First-principles data

| compound | system | method | remark | quadrupole coupling C_Q of ⁷¹Ga [MHz] | field-gradient asymmetry η |
|---|---|---|---|---|---|
| amorphous InGaZnO₄ with a low mass density of 4.75 g cm⁻³ | Ga atom (bonded to 4 O; 3.59 Å from the defect) at an O vacancy holding two H (charge +2; as one H on metal and a hydroxyl; the missing O was bonded to 2 In, 1 Ga and 1 Zn; nearest metals Ga at 1.9 Å, In at 2.2 Å, In at 2.6 Å, Zn at 2.6 Å and Zn at 3.5 Å) | r2SCAN meta-GGA | such values missed their lab check; a learned potential made the glass; the sign means little, as η is near 1 | -19.7 | 0.93 |